Computed values

Compound	Symmetry	Case	Functional	Remark	E_f [eV]
chromium silicon tritelluride (CrSiTe3)	-	neutral antisite Si on the Cr sublattice in a sheet, pure-element reservoirs, 30-atom supercell	revPBE	doubtful: it includes the strain energy of another functional's geometry	1.12
CdZnSSe	P3m1	neutral Cd vacancy (next to 3 S and 1 Se), 32-atom cell, from the pure elements	DFT (LDA)	doubtful: it includes the strain energy of another functional's geometry	3.87
NaLiTaNbO6	R3, rhombohedral	neutral vacant Nb site, pure-element reservoirs, 40-atom supercell	r2SCAN+rVV10	doubtful: it includes the strain energy of another functional's geometry	18.17
tantalum disilicide (TaSi2)	P3212, trigonal	neutral N at an interstitial site, 27-atom supercell, Si-rich conditions	DFT (PBE)	doubtful	1.89
InGaAlSb3	P1, triclinic	neutral antisite Ga on the In sublattice (site 1 of 2), pure-element reservoirs, 24-atom supercell	SCAN	doubtful: it includes the strain energy of another functional's geometry	0.13
InGaNAs	R3m, rhombohedral	neutral antisite As on the In sublattice, pure-element reservoirs, 28-atom supercell	PET-OMat-S (machine-learned potential)	-	2.05
Na3Cl2I	P-3m1, trigonal	neutral H at an interstitial site, (0001) biaxial strain ε = +2.4% (indexed on the ordered crystal's axes), 24 atoms per cell, elemental reference states	DFT (PBEsol)	doubtful: it includes the strain energy of another functional's geometry	2.03
TiN	P63/mmc	neutral C interstitial, 36-atom cell, N-rich	DFT (PBEsol)	-	5.46
RuNiAl2	P4/mmm, tetragonal	neutral vacant Ru site, pure-element reservoirs, 32-atom supercell	DFT (PBE)	-	2.00
GeC7	P-43m, cubic	neutral Li at an interstitial site, 64-atom supercell, Ge-rich conditions	MACE-MPA-0 (machine-learned potential)	-	2.79
A15 Nb3Ga	Pm-3n, cubic	neutral vacant Nb site, 32-atom supercell, Nb-rich conditions	PET-MAD-S 1.6 (machine-learned potential)	-	2.29
Al3FeCo2Ni2	I4mm, tetragonal	neutral antisite Co on the Al sublattice (site 1 of 3), pure-element reservoirs, 32-atom supercell	DFT (PBEsol)	-	1.53
Hf3TaTi4Si8	Pm, monoclinic	neutral antisite Hf on the Ti sublattice (site 3 of 4), pure-element reservoirs, 32-atom supercell	DFT (PBEsol)	-	-0.09
Ga6P5As	Pmm2, orthorhombic	neutral vacant P site (site 1 of 3), pure-element reservoirs, 24-atom supercell	DFT (PBEsol)	doubtful: it includes the strain energy of another functional's geometry	3.26
scandium sesquioxide (Sc2O3)	R-3c, rhombohedral	neutral vacant O site, 40-atom supercell, O-rich conditions	DFT (PBEsol)	-	6.74
PtPdGe2	P21, monoclinic	neutral antisite Pt on the Pd sublattice, pure-element reservoirs, 32-atom supercell	DFT (PBEsol)	-	0.11
CaCu5	P6/mmm, hexagonal	neutral vacant Cu site (8-fold site), 36-atom supercell, Ca-rich conditions	PET-OMAD-S (machine-learned potential)	-	1.05
Mg3Zn5O8	Amm2, orthorhombic	neutral vacant O site (site 5 of 5), pure-element reservoirs, 32-atom supercell	PBE+rVV10L	doubtful: it includes the strain energy of another functional's geometry	3.79
WC-type niobium(III) nitride	P-6m2, hexagonal	neutral H at an interstitial site, in-plane strain: -0.8% biaxial, plane: (0001), cell size: 36 atoms, μ_N at the N-rich limit	DFT (PBEsol)	doubtful: it includes the strain energy of another functional's geometry	0.78
Mg2STe	P3m1, trigonal	neutral vacant S site, pure-element reservoirs, 36-atom supercell	DFT (PBEsol)	-	4.10
SrCa2F6	I4/mmm, tetragonal	neutral vacant Sr site, pure-element reservoirs, 36-atom supercell	r2SCAN+D3(BJ)	doubtful: it includes the strain energy of another functional's geometry	15.18
Ga2AlAs3	P-4m2, tetragonal	neutral vacant As site (site 3 of 3), pure-element reservoirs, 24-atom supercell	PET-OMat-S (machine-learned potential)	-	2.71
Ca2Be4As3P	P1, triclinic	neutral vacant P site, pure-element reservoirs, 50-atom supercell	PET-MAD-S 1.6 (machine-learned potential)	-	3.97
ε-indium(II) selenide	P-6m2, hexagonal	neutral O at an interstitial site, 32-atom supercell, In-rich conditions	PBE+D3(BJ)	-	-1.65